DFT results

According to CCSD(T)//ωB97X-D3(BJ), the gas-phase dissociative ionization e⁻ + AlH(nPr) → AlH⁺ + nPr + 2 e⁻ (remark: not checked against measurements) has a thermochemical threshold energy at 0 K of 10.01 eV.

According to PBE0-D3(BJ)//ωB97X-D3(BJ), the gas-phase dissociative ionization e⁻ + WCp2H → WCp2 + H⁺ + 2 e⁻ (remark: not checked against measurements) has a thermochemical threshold energy at 0 K of 16.59 eV.

At the CCSD(T)//ωB97X-D3(BJ) level, the electron-induced heterolytic cleavage GaHI2 → GaI2⁺ + H⁻ in the gas phase (remark: not checked against measurements) shows a thermochemical threshold energy at 0 K of 9.69 eV.

According to B2GP-PLYP-D3(BJ)//ωB97X-D3(BJ), the gas-phase dissociative electron attachment e⁻ + NiCl2(OH2) → NiCl2⁻ + H2O (remark: not checked against measurements) has a thermochemical threshold energy at 0 K of -2.63 eV.

At the B2GP-PLYP-D3(BJ)//ωB97X-D3(BJ) level, the gas-phase dissociative ionization e⁻ + WO2Et2 → W(O)Et2 + O⁺ + 2 e⁻ (remark: not checked against measurements; a ground state's spin is unsure) shows a thermochemical threshold energy at 0 K of 21.47 eV.

According to PBE0-D3(BJ)//ωB97X-D3(BJ), the gas-phase ion-pair formation e⁻ + Mo(acac) → Mo⁺ + acac⁻ + e⁻ (acac: acetylacetonato) (remark: not checked against measurements; a ground state's spin is unsure) has a thermochemical threshold energy at 0 K of 7.52 eV.

At the CCSD(T)//ωB97X-D3(BJ) level, the gas-phase dissociative ionization e⁻ + Al(SH) → Al + SH⁺ + 2 e⁻ (remark: not checked against measurements) shows a thermochemical threshold energy at 0 K of 14.23 eV.

According to CCSD(T)//ωB97X-D3(BJ), the gas-phase dissociative ionization e⁻ + MoEtCl → MoEt⁺ (rearranged) + Cl + 2 e⁻ (remark: not checked against measurements) has a thermochemical threshold energy at 0 K of 11.08 eV.

At the r2SCAN-D4//ωB97X-D3(BJ) level, the gas-phase dissociative ionization e⁻ + Si(NEtMe)(OMe)2 → Si(NEtMe)(OMe)⁺ + OCH3 + 2 e⁻ (remark: not checked against measurements) shows a thermochemical threshold energy at 0 K of 10.43 eV.

According to PBE0-D3(BJ)//ωB97X-D3(BJ), the gas-phase ion-pair formation e⁻ + AlMe(OSiMe3) → AlMe⁺ + OSiMe3⁻ + e⁻ (remark: not checked against measurements) has a thermochemical threshold energy at 0 K of 9.10 eV.

At the ωB97M-V//ωB97X-D3(BJ) level, the gas-phase dissociative ionization e⁻ + GaCl(NEtMe) → GaCl⁺ + NEtMe + 2 e⁻ (remark: not checked against measurements) shows a thermochemical threshold energy at 0 K of 10.65 eV.

According to ωB97M-V//ωB97X-D3(BJ), the gas-phase dissociative electron attachment e⁻ + HfCp2Me2 → HfCpMe2 + Cp⁻ (remark: not checked against measurements) has a thermochemical threshold energy at 0 K of 2.75 eV.